DFT results

compound, space group, system, method, remark, result
Cr6PdRh, Pm-3, -, LDA (VWN), -, calculated bandgap energy 0.00 eV
NiPt2Zn, I4/mmm, -, AM05, -, mean density of states in a window of roughly ±0.2 eV centred on E_F 1.091 states/eV per atom; average v_F 2.481 10⁵ m/s; spin polarization near E_F -58.65 %; maximum site-projected spin moment 0.660 μB
Br6IK, P-1, "neutral interstitial hydrogen atom, relative to the pure elements, supercell of 24 atoms", LDA, doubtful: it includes the strain energy of another functional's geometry, energy of formation 0.02 eV
NiRuSc2, Fm-3m, -, r2SCAN+rVV10, -, volume per atom 15.7 Å3/atom
Hf8Si, I4/mmm, "(100) surface plane, 9.3 Å thin film", HSE06, -, calculated bandgap energy 0.00 eV
Co2FeW, P4/mmm, "gold atom occupying an iron lattice site, 1-in-8 replacement", PBEsol, -, mean density of states in a window of roughly ±0.4 eV centred on E_F 0.931 states/eV per atom
InS2SbSe, P21/m, "2D form, thickness of 2 layers", HSE06+D3, -, cleavage energy E_cl 0.35 J/m²
Al3Ge2Hf3Pt, P-62m, -, SevenNet-0 (machine-learned potential), -, arithmetic mean of the Voigt and Reuss shear moduli 23.60 GPa; E_VRH 66.17 GPa; c11 138.0 GPa; c12 96.19 GPa; c13 98.65 GPa; c33 152.2 GPa
GeSi, P-6m2, "(0001) surface plane, 12.9 Å slab, dangling bonds saturated with H", r2SCAN, -, electron affinity χ 3.56 eV
Bi2FeMgO6, R3, "tin atom occupying a bismuth lattice site (site 2 of 2), 1-in-8 replacement", r2SCAN, "doubtful: the cells may differ in a second way, such as a distortion that only some of them made, so their differences needn't come from the stated change", ΔE_sub -1.84 eV
Hf2TaMoSi2, Pmc21, "(010) surface, 16.5 Å film", PBEsol, -, mean density of states in a window of roughly ±0.2 eV centred on E_F 0.477 states/eV per atom
MgZrSb, P4/nmm, -, PBEsol, -, "c33 163.1 GPa; c44 34.18 GPa; Poisson's ratio (Hill) 0.274; speed of sound (longitudinal, polycrystalline) 4.720 km/s; transverse elastic wave velocity in the polycrystal 2.634 km/s; θ_D from the mean sound velocity 308.4 K"
La2MgMnO6, R-3, -, PBEsol, -, magnetization M 0.30 μ_B/atom
BNi2Pd, Cmcm, "carbon atom occupying a boron lattice site, 1-in-6 replacement", BEEF-vdW, -, mean density of states in a window of roughly ±0.4 eV centred on E_F 0.708 states/eV per atom
V2CoAl, I4/mmm, -, PBEsol, -, lattice constant a 4.021 Å; c-axis lattice parameter 12.18 Å
ZrGeO4 (zirconium germanate), I41/a, "rhodium atom occupying a zirconium lattice site, 1-in-8 replacement", r2SCAN, "doubtful: the cells may differ in a second way, such as a distortion that only some of them made, so their differences needn't come from the stated change", mean dopant–neighbour distance over the 8 closest atoms 2.241 Å
Au2Cu3, P4/m, -, PBEsol, -, mean density of states in a window of roughly ±0.4 eV centred on E_F 0.275 states/eV per atom
AlNb2Sb3, P-4m2, "silicon atom occupying an antimony lattice site (8-fold site), 1-in-24 replacement", PBEsol, -, mean density of states in a window of roughly ±0.4 eV centred on E_F 0.299 states/eV per atom
Cs2Hg3Sn2S8, P-1, -, LDA, -, calculated bandgap energy 1.51 eV
Ba3Zr2TiO9, P-3m1, -, r2SCAN, -, lattice constant a 5.841 Å; c-axis lattice parameter 7.161 Å
LiSe4TiV, Cm, "(010) surface plane, 6.9 Å thin film", HSE06, -, calculated bandgap energy 1.35 eV
HfRuSc4, P4/mmm, "(110) surface plane, 6.8 Å thin film", r2SCAN, -, ⟨d_NN⟩ 2.854 Å; distance between the top and bottom atomic planes of the slab 4.590 Å; smallest interatomic separation 2.621 Å
CN2Nb2Zr, P-3m1, "(10-10) surface plane, 10.9 Å thin film", r2SCAN, -, work function 4.08 eV
In2Ni, Fddd, "(010) surface plane, 7.0 Å thin film", PBEsol, -, mean density of states in a window of roughly ±0.2 eV centred on E_F 0.576 states/eV per atom